{"compound": "wurtzite AlN", "space_group": "P63mc", "system": "C on N's site next to C on N's site, charge +3, spin 1/2, about Cs symmetry, nucleus: Al with 3 N at 1.85 to 1.86 Å and 2 C at 2.05 to 2.30 Å, 2.05 Å from the atom with the most spin", "method": "HSE06", "aluminum-27 nuclear quadrupole coupling eQV_zz/h [MHz]": 12.9, "EFG asymmetry parameter η": 0.19, "∫(ρ↑ − ρ↓) dV over the atom's Voronoi cell [electrons]": 0.068, "spin-up minus spin-down s occupation in the atom's PAW sphere [electrons]": 0.011, "l = 1 component of the spin population in the atom's PAW sphere [electrons]": 0.019, "atomic d spin population ρd (PAW sphere) [electrons]": 0.011}
{"compound": "theta-aluminium oxide", "system": "complex of a Mg atom occupying an Al lattice site and an Al monovacancy, charge -1, spin 3/2, on the Al site with 4 O at a mean 1.77 Å and the Al site with 6 O at a mean 1.93 Å, about Cs symmetry, nucleus: Al with 6 O at 1.85 to 1.95 Å, part of the defect, 3.6 Å from the atom with the most spin", "method": "PBEsol on HSE06 geometries", "remark": "the ground state is unsure", "aluminum-27 nuclear quadrupole coupling eQV_zz/h [MHz]": 3.14, "∫(ρ↑ − ρ↓) dV over the atom's Voronoi cell [electrons]": -0.001}